DFT (PBEsol) run on Cd3Mg3S4Te2 (P3m1), As-on-Te substitution (AsTe) (next to 3 Cd and 1 Mg), 1 out of 8 (remark: doubtful: the moment doesn't fit the electron count, so bands are partly filled on this k-mesh) finished: net spin moment of the cell = 0.556 μB, largest spin moment on one atom = 0.145 μB
DFT (r2SCAN) run on TiS3 (titanium trisulphide) (P21/m), Au-on-Ti substitution (AuTi), 1 out of 8 finished: net spin moment of the cell = 1 μB, largest spin moment on one atom = 0.194 μB